Compound & Space group & Functional & Result \\
\hline
HfTiZn$_4$ & Pmmm, No. 47 & r²SCAN & nearest neighbours (Zn–Zn) 2.40 Å; nearest neighbours (Ti–Zn) 2.86 Å; nearest neighbours (Hf–Zn) 2.90 Å \\
AgLa4SiN & Cmcm & r²SCAN & nearest neighbours (La–N) 2.54 Å; nearest neighbours (La–Ag) 2.89 Å; nearest neighbours (La–Si) 3.04 Å \\
La2Pd2Al & Immm & r²SCAN & nearest neighbours (Pd–Al) 2.70 Å; nearest neighbours (La–Pd) 3.04 Å \\
HfRhZn$_3$ & P2$_1$/m, No. 11 & r²SCAN & nearest neighbours (Zn–Zn) 2.46 Å; nearest neighbours (Rh–Zn) 2.48 Å; nearest neighbours (Hf–Rh) 2.76 Å \\
NbRuB$_3$ & Cmcm, No. 63 & r²SCAN & nearest neighbours (B–B) 1.78 Å; nearest neighbours (Ru–B) 2.17 Å; nearest neighbours (Nb–B) 2.44 Å \\
Ca$_2$TiO$_4$ & P2$_1$/c, No. 14 & r²SCAN & nearest neighbours (Ti–O) 1.78 Å; nearest neighbours (Ca–O) 2.26 Å \\
CoMn$_2$Te$_4$ & C2/m, No. 12 & r²SCAN & nearest neighbours (Co–Te) 2.69 Å; nearest neighbours (Mn–Te) 2.75 Å \\
Sr2PtAs2 & C2/m & r²SCAN+rVV10 & nearest neighbours (Pt–As) 2.44 Å; nearest neighbours (Sr–As) 3.17 Å \\
Zn2Ti3O8 & C2/m & r²SCAN & nearest neighbours (Ti–O) 1.90 Å; nearest neighbours (Zn–O) 1.95 Å \\
CuFeCrS4 & P4122 & r²SCAN & nearest neighbours (Cu–S) 2.24 Å; nearest neighbours (Fe–S) 2.31 Å; nearest neighbours (Cr–S) 2.38 Å \\
TiV$_4$Cr & P4/mmm, No. 123 & r²SCAN & nearest neighbours (V–Cr) 2.55 Å; nearest neighbours (V–V) 2.65 Å; nearest neighbours (Ti–V) 2.72 Å \\
RhAu$_2$Zn$_8$ & C2/m, No. 12 & r²SCAN & nearest neighbours (Zn–Zn) 2.54 Å; nearest neighbours (Rh–Zn) 2.55 Å; nearest neighbours (Au–Zn) 2.66 Å \\
RbMgAsCl$_6$ & P312, No. 149 & r²SCAN+rVV10 & nearest neighbours (As–Cl) 2.50 Å; nearest neighbours (Mg–Cl) 2.50 Å; nearest neighbours (Rb–Cl) 3.23 Å \\
RuRh$_2$Pd$_2$ & P$\bar{3}$m1, No. 164 & r²SCAN & nearest neighbours (Ru–Rh) 2.63 Å; nearest neighbours (Pd–Pd) 2.70 Å \\
Ni$_3$Pt$_2$Cu & C2/m, No. 12 & r²SCAN & nearest neighbours (Ni–Ni) 2.46 Å; nearest neighbours (Ni–Pt) 2.52 Å; nearest neighbours (Pt–Cu) 2.58 Å \\
BaPd$_2$BiSb & P2$_1$/m, No. 11 & r²SCAN+rVV10 & nearest neighbours (Pd–Sb) 2.67 Å; nearest neighbours (Pd–Bi) 2.82 Å; nearest neighbours (Ba–Pd) 3.39 Å \\